Computed values

## spinel HgIn2S4
DFT (PBE) results
density: 5.50 g cm⁻³
energy relative to competing phases: -23 meV atom⁻¹
cohesive energy per atom: 2.90 eV per atom
expt.: density 5.79 g/cm³ (spinel, directly measured density)

## tetragonal BaFeIMg2Te4 (I4/mcm, no. 140)
DFT (PBE) results
density: 5.37 g cm⁻³
energy relative to competing phases: 306 meV atom⁻¹
cohesive energy per atom: 2.94 eV per atom

## cubic MgNi3O4 (Pm-3m, no. 221)
r2SCAN meta-GGA results
density: 6.06 g cm⁻³
energy relative to competing phases: -16 meV atom⁻¹
cohesive energy per atom: 5.01 eV per atom

## L10 PtZn (P4/mmm, no. 123)
r2SCAN meta-GGA results
density: 15.29 g cm⁻³
energy relative to competing phases: -79 meV atom⁻¹
cohesive energy per atom: 4.21 eV per atom
total density of states (TDOS) at EF: 0.21 per eV per atom

## monoclinic N3PSi (P21, no. 4)
r2SCAN meta-GGA results
density: 3.00 g cm⁻³
energy relative to competing phases: 10 meV atom⁻¹
cohesive energy per atom: 5.30 eV per atom

## monoclinic Bi2O3 (Cm, no. 8)
optB86b-vdW results
density: 8.48 g cm⁻³
energy relative to competing phases: 133 meV atom⁻¹
expt.: Bi2O3 (monoclinic, P21/c): density 9200 kg/m³

## HfOS (P3m1)
r2SCAN+D4 results
density: 7.31 g cm⁻³
energy relative to competing phases: 217 meV atom⁻¹

## tetragonal H5MgRb3 (I4/mcm, no. 140)
r2SCAN meta-GGA results
density: 2.48 g cm⁻³
energy relative to competing phases: 15 meV atom⁻¹
cohesive energy per atom: 2.03 eV per atom

## ZrIBr (Pmn21)
r2SCAN+rVV10 results
density: 5.68 g cm⁻³
cohesive energy per atom: 4.22 eV per atom

## cubic Ir2MgZr (Fm-3m, no. 225)
r2SCAN meta-GGA results
density: 12.76 g cm⁻³
cohesive energy per atom: 6.25 eV per atom
total density of states (TDOS) at EF: 0.08 per eV per atom

## orthorhombic CoFe5P3 (Amm2, no. 38)
r2SCAN meta-GGA results
density: 7.31 g cm⁻³
energy relative to competing phases: 13 meV atom⁻¹
cohesive energy per atom: 4.59 eV per atom
total density of states (TDOS) at EF: 0.34 per eV per atom

## rhombohedral BaC2F2O6Pb2 (R-3m, no. 166)
r2SCAN+rVV10 results
density: 6.65 g cm⁻³
energy relative to competing phases: -28 meV atom⁻¹
cohesive energy per atom: 5.47 eV per atom

## orthorhombic Ca2LaPt (Pnma, no. 62)
DFT (PBE) results
density: 5.43 g cm⁻³
energy relative to competing phases: 33 meV atom⁻¹
cohesive energy per atom: 3.99 eV per atom
total density of states (TDOS) at EF: 1.23 per eV per atom

## triclinic Cd2CuO8P2 (P-1, no. 2)
r2SCAN meta-GGA results
density: 4.83 g cm⁻³
energy relative to competing phases: -20 meV atom⁻¹
cohesive energy per atom: 4.67 eV per atom

## tetragonal AgCd2F3Na2O2 (I4mm, no. 107)
r2SCAN meta-GGA results
density: 5.90 g cm⁻³
energy relative to competing phases: 77 meV atom⁻¹
cohesive energy per atom: 3.43 eV per atom

## monoclinic C3Cl3N3 (C2/c, no. 15)
r2SCAN+D4 results
density: 1.99 g cm⁻³
energy relative to competing phases: 102 meV atom⁻¹

## orthorhombic CoCs2O3 (Cmcm, no. 63)
r2SCAN+U results
density: 4.61 g cm⁻³
energy relative to competing phases: 19 meV atom⁻¹

## hexagonal Ga2U (P6/mmm, no. 191)
DFT (PBE) results
density: 10.05 g cm⁻³
energy relative to competing phases: 151 meV atom⁻¹
cohesive energy per atom: 3.93 eV per atom
total density of states (TDOS) at EF: 1.47 per eV per atom
expt.: density 10.3 g/cm³ (AlB2 type, 298 K, X-ray density, X-ray diffraction)

## orthorhombic Mn3Rb2S4 (Ibam, no. 72)
r2SCAN+rVV10 results
density: 3.56 g cm⁻³
energy relative to competing phases: -80 meV atom⁻¹
cohesive energy per atom: 4.02 eV per atom
expt.: density 3.37 g/cm³ (orthorhombic, Cs2Mn3S4 type, single crystal, pycnometry)

## monoclinic Hf5Se9Sn2Te3 (Cm, no. 8)
r2SCAN+rVV10 results
density: 6.95 g cm⁻³
energy relative to competing phases: 38 meV atom⁻¹
cohesive energy per atom: 5.00 eV per atom

## TaVOs (I4mm)
r2SCAN meta-GGA results
density: 15.58 g cm⁻³
cohesive energy per atom: 7.27 eV per atom
total density of states (TDOS) at EF: 0.62 per eV per atom

## orthorhombic As2Zr (Pnma, no. 62)
r2SCAN meta-GGA results
density: 6.95 g cm⁻³
energy relative to competing phases: -71 meV atom⁻¹
cohesive energy per atom: 4.77 eV per atom
total density of states (TDOS) at EF: 0.12 per eV per atom

## NaMnP (Pnma)
r2SCAN meta-GGA results
density: 3.37 g cm⁻³
energy relative to competing phases: 80 meV atom⁻¹
cohesive energy per atom: 3.20 eV per atom
expt.: NaMnP (Cu2Sb type, P4/nmm): density 3.13 g/cm³ (measured density)

## hexagonal Au5Eu (P6/mmm, no. 191)
r2SCAN meta-GGA results
density: 14.97 g cm⁻³
energy relative to competing phases: 4 meV atom⁻¹
cohesive energy per atom: 3.69 eV per atom
total density of states (TDOS) at EF: 0.41 per eV per atom